Formula & Case & Theory & Remark & Difference in gas-referenced transition-state energy between the covered and clean surfaces (covered − clean) [eV] \\
\hline
decomposition of adsorbed Ir(CH₂CHCH₂)₃ to adsorbed Ir(CH₂CHCH₂)₂ and CH₂CHCH₂ over the iridium (111) surface with 3.1 preadsorbed CH₂CHCH₂ per square nanometer & lateral cell area: 1.61 nm² & rev-vdW-DF2 & this method missed its lab check on clean surfaces' barriers; the clean surface's value is doubtful; it binds differently on the clean surface & 0.79 \\
reaction Ru(CH2CHCH2)2(cod)* + O* → Ru(CH2CHCH2)(cod)* + CH2CHCH2O* on Ru(0001) precovered with 7.5 O per nm² & 1.59 nm² cell, cod: 1,5-cyclooctadiene & rev-vdW-DF2 & this method missed its lab check on clean surfaces' barriers; the barrier may be too high, as the path starts above the reactants' lowest state; only an estimate, as no saddle converged; the clean surface's cell may differ in width; the clean surface's value is doubtful & 0.96 \\
reaction Al(CH3)2Cl* → Al(CH3)2* + Cl* on Al-terminated θ-CuAl2(001) precovered with 2.2 Me-amd per nm² & 1.83 nm² cell, Me-amd: N,N'-dimethylacetamidinate & optB88-vdW//rev-vdW-DF2 & the same calculation in rev-vdW-DF2 missed its lab check on clean surfaces' barriers; the layer has a lower arrangement that the search missed; counts from the reactant's rearranged layer; the top may be too high, as its layer is in a higher form than the reactant's; the clean surface's cell may differ in width & -0.25 \\
the reaction Ni(dmap)2* → Ni(dmap)* + dmap* on Ni/Si-terminated NiSi(111) precovered with 2.6 N(CH3)2 per nm² & 1.54 nm² cell, dmap: 1-dimethylamino-2-propoxide & optB88-vdW//rev-vdW-DF2 & the same calculation in rev-vdW-DF2 missed its lab check on clean surfaces' barriers; the layer rearranges into a higher form than its reference, and a lower one may exist; the clean surface was searched harder than the layer & 1.85 \\
dissociation of adsorbed RhF₆ into adsorbed RhF₅ and F on Zn-precovered Rh(111) (15.9 Zn atoms per nm²) & lateral cell area: 1.01 nm² & RPBE//rev-vdW-DF2 & it binds differently on the clean surface; further bonds break past the saddle & -1.36 \\
surface reaction HCOOH* → HCO* + OH* on the (110) facet of Mo precovered with 2.3 acac nm⁻² & 1.75 nm² cell, acac: acetylacetonate & RPBE//rev-vdW-DF2 & the layer has a lower arrangement that the search missed; the clean surface's cell may differ in width & 1.29 \\
elementary step SiH₃CH₃* ⟶ CH₃* + SiH₃* on TaSi₂(101̄2) (Si termination) precovered with 3.9 N(CH₃)₂/nm² & lateral cell area: 1.53 nm² & r2SCAN+rVV10//rev-vdW-DF2 & the same calculation in rev-vdW-DF2 missed its lab check on clean surfaces' barriers; the layer rearranges into a higher form than its reference, and a lower one may exist; only an estimate, as no saddle converged; the clean surface's value is doubtful & 1.67 \\
the reaction Rh(PF3)* → Rh* + PF3* on Si-terminated MnP-type RhSi(011) (axes b < a < c) precovered with 15.2 Si per nm² & 1.58 nm² cell & optB88-vdW//rev-vdW-DF2 & the same calculation in rev-vdW-DF2 missed its lab check on clean surfaces' barriers; the surface itself rearranges; only an estimate, as no saddle converged; it binds differently on the clean surface & -1.06 \\
the reaction Ni(iPr-amd)2* → Ni(CH3CH(CH3)NC(CH3)NC(CH3)CH3)(iPr-amd)* + H* on Al/Ni-terminated NiAl(110) precovered with 8.5 H per nm² & 1.64 nm² cell, iPr-amd: N,N'-diisopropylacetamidinate & optB88-vdW//rev-vdW-DF2 & the same calculation in rev-vdW-DF2 missed its lab check on clean surfaces' barriers; the barrier may be far too high, as the path may not begin at the reactant's lowest pose; the surface itself rearranges; the clean surface was searched harder than the layer & 0.02 \\
Si₃H₈* ⟶ SiH₃SiH₂* + SiH₃* on Ru/Si-terminated RuSi(110) with the CsCl structure and an Si areal density of 14.4 per nm² & lateral cell area: 0.97 nm² & optB88-vdW//rev-vdW-DF2 & the same calculation in rev-vdW-DF2 missed its lab check on clean surfaces' barriers; the clean surface was searched harder than the layer; it binds differently on the clean surface & 2.99 \\